Computed values

Calculations on monoclinic BaAlSbSe4 [P21/m, No. 11] with r2SCAN+rVV10 yield a per-atom electron population of the occupied Ba(5p) states of 6.0, a mean energy of the filled barium 5p states measured from the valence band edge of -12.79 eV, a per-atom electron population of the occupied Al(3p) states of 1.8, a per-atom electron population of the occupied Sb(5s) states of 1.9, a mean energy of the filled antimony 5s states measured from the valence band edge of -8.21 eV and a per-atom electron population of the occupied Sb(5p) states of 2.4.
With DFT-r2SCAN, we obtain for orthorhombic NdAsS [Pnma, No. 62] a PDOS(E_F) of neodymium 5d orbitals per eV per atom of Nd of 0.004, a PDOS(E_F) of arsenic 4s orbitals per eV per atom of As of 0.002, a PDOS(E_F) of arsenic 4p orbitals per eV per atom of As of 0.006 and a PDOS(E_F) of sulfur 3p orbitals per eV per atom of S of 0.001.
Calculations on monoclinic Na2MnRuO6 [P21/c, No. 14] with r2SCAN+U yield a DOS at E_F of 0.34 per eV per atom.
Calculations on LaPt2GaAl [I-4m2] with DFT-r2SCAN yield a lanthanum electric field gradient (V_zz) of 11.8 ×10²¹ V/m², an asymmetry parameter η of the La EFG tensor of 0.00, a magnitude of C_Q(La) of 58.9 MHz, a highest La NQR frequency of 12.6 MHz, a gallium electric field gradient (V_zz) of -1.39 ×10²¹ V/m² and an asymmetry parameter η of the Ga EFG tensor of 0.00.